DFT-r2SCAN run on YPtAl3 (I4mm) finished: number of 4d electrons per yttrium atom in filled states = 2.0, occupied Y 4d band center relative to the Fermi level = -2.19 eV, number of 5d electrons per platinum atom in filled states = 9.1, occupied Pt 5d band center relative to the Fermi level = -4.11 eV, number of 3p electrons per aluminum atom in filled states = 2.2, occupied Al 3p band center relative to the Fermi level = -3.28 eV
DFT-r2SCAN run on Y5Ir2Ag (I4/mcm) finished: number of 4d electrons per yttrium atom in filled states = 2.0, occupied Y 4d band center relative to the Fermi level = -2.08 eV, number of 5d electrons per iridium atom in filled states = 8.1, occupied Ir 5d band center relative to the Fermi level = -2.75 eV, number of 4d electrons per silver atom in filled states = 9.8, occupied Ag 4d band center relative to the Fermi level = -5.06 eV
r2SCAN+rVV10 run on Tl3NpSb2Te6 (C2/m) finished: number of 5s electrons per antimony atom in filled states = 1.9, barycentre of the filled part of the Sb 5s band referenced to the valence band edge Ev = -8.84 eV, number of 5p electrons per antimony atom in filled states = 2.6, number of 5s electrons per tellurium atom in filled states = 1.7, barycentre of the filled part of the Te 5s band referenced to the valence band edge Ev = -10.98 eV, number of 5p electrons per tellurium atom in filled states = 4.3
DFT-r2SCAN run on MgMn2AlGe2 (P4mm) finished: number of 4p electrons per germanium atom in filled states = 3.5, occupied Ge 4p band center relative to the Fermi level = -3.42 eV